DFT results

Crystal; Space group; System; Theory; Result
AlB₂P₃; Imm2, orthorhombic; -; r²SCAN; "elastic shear modulus 102 GPa; elastic modulus (E) 243 GPa"
Bi2FeTe5; P-3m1; -; r2SCAN+rVV10; "maximum atomic magnetic moment μ_max 3.43 Bohr magnetons; saturation magnetic polarisation Js 0.00 T; magnitude of the spin polarisation P at the Fermi energy 0.00 %; magnetic energy difference ΔE = E_other − EFM (lowest-energy other order) -257 meV per magnetic atom"
NiRh2Sb3; P21/m; no spin; r2SCAN+rVV10; V/N 18 Å3/atom
GaSbSi; Pm, monoclinic; -; r2SCAN+rVV10; magnetic moment per atom 0.0 Bohr magnetons per atom
AgCa₂Ni; C2/m, monoclinic; -; r²SCAN; calculated Eg 0.0 eV
MoSi2O7; P21; -; r2SCAN+rVV10; "volumetric mass density 3.41 g/cm3; energy above the convex hull of competing phases 29 meV/atom; cohesive energy of the solid 6.20 eV/atom"
CdBr2Cl3; P-1; -; r2SCAN+rVV10; "elastic shear modulus 6 GPa; elastic modulus (E) 16 GPa"
Ba₆IrNi₃O₁₈Sc₂(01-12) surface; R-3m, rhombohedral; -; r2SCAN+U; ionization energy 4.1 eV
AlAu₆Si; Pmc2₁, orthorhombic; -; r²SCAN; formation energy per atom -0.1 eV/atom
As₃Cr₃Sc; C2/m, monoclinic; -; r2SCAN+rVV10; V/N 17 Å3/atom
Ti2RuO; P4/mmm; -; r²SCAN; formation energy per atom -1.4 eV/atom
SbSiTe₄; P3, trigonal; -; r2SCAN+rVV10; formation energy per atom -0.1 eV/atom